Calculated properties

Compound, Space group, System, Theory, Remark, Hole effective mass m_h* harmonically averaged over directions [m₀]
Hg₂Zn₃S₄Se, R3m, -, PBEsol+D3, -, 0.220
AgNbO₃, R3̄, -, GLLB-SC, doubtful, 2.318
NaLaHfSnO₆, I4̄, -, DFT-LDA, doubtful, 1.727
CdMnCl₄, P2/m, -, PBE+U, doubtful, 1.597
As₃SbSe₃Te₃, -, freestanding sheet, revPBE, -, 0.312
PbCd₂Zn₃Se₆, Cm, -, rev-vdW-DF2, doubtful, 1.214
BN, P-6m2, "sheet, 1 layer", PW91, -, 0.645
MgSbSe₃, R3̄, -, PBE+D3, -, 0.905
TiGeSi₂N₄O₂, P1, -, r2SCAN+D3(BJ)-ATM, doubtful, 3.249
PtSTe, -, freestanding sheet, GLLB-SC, -, 1.316
BaSrZr2O6, Amm2, -, DFT (PBEsol), doubtful, 1.312
CdMg₂ZnSe₄, P4̄2m, -, PBEsol+D3(BJ), -, 0.332
ScInAl₂O₆, R3, -, DFT-LDA, doubtful, 2.101
Sb₂S₃, R3̄m, "freestanding sheet, 2-layer stack", DFT-LDA, -, 0.904
PbF₄, I4/mmm, -, DFT-LDA, doubtful, 3.433
Sn2SSe3, Cm, "sheet, 1 layer", PBE+D3(BJ), -, 0.400